Simulation summary

formula; space group; case; functional; remark; result
reaction Ni(EtCp)2(g) + 28 H2O(g) → Ni(s) + 14 CO2(g) + 37 H2(g); -; -; r²SCAN+rVV10//rev-vdW-DF2; this method missed its lab check, putting depositions too far uphill; "electronic energy of reaction 15.92 eV; reaction Gibbs energy at 200 °C with all gaseous species at partial pressures of 1 bar -1.62 eV; reaction Gibbs energy at 300 °C with all gaseous species at partial pressures of 1 bar -3.91 eV; reaction Gibbs energy at 400 °C with all gaseous species at partial pressures of 1 bar -6.30 eV"
ZrHfO4; Pc; Cr(Hf) center, polar orthorhombic phase, Hf and Zr in alternate (001) planes, charge +1, spin 1/2, about C1 symmetry, nucleus: Hf with 7 O at 2.09 to 2.26 Å, 3.55 Å from the atom with the most spin; PBEsol on HSE06 geometries; may be spin-contaminated; N↑ − N↓ in the atom's Voronoi cell 0.004 electrons